First-principles data

We ran rigid-ion Morse (force field) on CaZn5O6 in P31m, trigonal and found that its min. optical phonon freq. at Γ (imag. as negative) is 110.2 cm-1. When LuYAl2O6 in P4/mmm is calculated with PBEsol, the direction-averaged hole mass m_h (harmonic mean) is 0.729 mₑ. We ran PBEsol on TiTaCo3Al3 in P-4m2, tetragonal and found that its E_form is -0.26 eV/atom. When NbF5 in I4/m is calculated with LDA, the theoretical bandgap is 4.44 eV. When Mo4S5Se3 in P3m1 (+1% biaxial strain in the (0001) plane) is calculated with PBE+D3(BJ), the electron effective mass is 0.62 mₑ. When AlBN2 in R3m, rhombohedral (+2% isotropic strain within the (0001) plane) is calculated with HSE06@PBE, the theoretical smallest direct gap is 5.443 eV. When ordered Ba0.5Sr0.5TiO3 in P4/mmm, tetragonal (+1.5% isotropic strain within the (100) plane) is calculated with PBE, the electron effective mass is 0.57 mₑ. When CaAl2HfO6 in Imm2, orthorhombic (uniaxially strained by +1.2% along [100]) is calculated with PBEsol, the distance from Hf to its farthest first-shell neighbor is 2.097 Å and the mean transverse strain ε_trans is -0.234 %. We ran GFN1-xTB (tight binding) on AlB3N4 in Pmm2 (at 1 GPa) and found that its volume is 10.7 Å³ per atom. When TiReTe4 in P-6m2 (at 0.5 GPa) is calculated with LDA, the N(E) within ~0.2 eV of E_F is 0.713 states/eV per atom and the maximum atom-resolved spin moment is 0.002 μB. When AlZn in P4/mmm, tetragonal is calculated with LDA, the volume is 15.3 Å³ per atom. We ran LDA+SOC on a two-dimensional (2D) nanosheet of ordered W0.5Mo0.5Te2 (strained -2.4% along both in-plane axes) and found that its IP is 4.79 eV. When ordered InTe0.5Se0.5 in R3m, rhombohedral is calculated with PBE+D3(BJ), the volume is 32.1 Å³ per atom. We ran PBEsol on PbZnGeSe4 in I-4, tetragonal (using the PbZnSiSe4 cell parameters) and found that its electron effective mass is 0.68 mₑ. When cubic antiperovskite Ca3SbN (+2% strain along [110], no Poisson relaxation) is calculated with PBEsol (remark: without LO-TO splitting), the highest optical phonon frequency at Γ is 322 cm-1. We ran r2SCAN on In5AlP6 in Cm, monoclinic and found that its electron effective mass is 0.11 mₑ. When a two-dimensional (2D) nanosheet of antimony(III) telluride is calculated with PBE+D3(BJ), the min. optical phonon freq. at Γ (imag. as negative) is 47.59 cm-1. When cubic perovskite CaHfO3 in Pm-3m is calculated with GW (G0W0@LDA), the theoretical smallest direct gap is 5.887 eV. When Sn2S3O12 in R-3, rhombohedral (-1% isotropic strain within the (0001) plane) is calculated with rev-vdW-DF2, the perpendicular strain ε_⊥ along the (0001) normal is 2.791 %. When Sr2HfRuO6 in I4/m, tetragonal (+2% isotropic strain within the (100) plane) is calculated with PW91, the N(E) within ~0.2 eV of E_F is 0.286 states/eV per atom, the spin polarization near the Fermi level is -99.11 % and the maximum atom-resolved spin moment is 1.338 μB. We ran PET-OMAD-S (machine-learned potential) on Li7TaO6 in R3, rhombohedral and found that its shear modulus (VRH average) is 63.24 GPa, its polycrystalline Young's modulus (Hill) is 155.8 GPa, its C11 is 167.7 GPa, its C12 is 52.95 GPa, its C13 is 62.40 GPa and its C33 is 180.3 GPa. When orthorhombic tridymite (silicon dioxide) in C2221, orthorhombic is calculated with r²SCAN+D3(BJ), the electron effective mass is 0.54 mₑ. Experimentally, SiO2 (amorphous) has an electron mass of 0.5 m_e (film, tunnelling effective mass, thermally grown thin oxide, Fowler-Nordheim tunnelling). We ran PBEsol on In2GaSbAs2 in Imm2, orthorhombic and found that its min. optical phonon freq. at Γ (imag. as negative) is 48.36 cm-1. We ran PBE+D3(BJ) on PtSeTe in P3m1, trigonal (pressure: 2 GPa) and found that its N(E) within ~0.2 eV of E_F is 0.336 states/eV per atom and its mean carrier speed at the Fermi energy is 5.323 10⁵ m/s.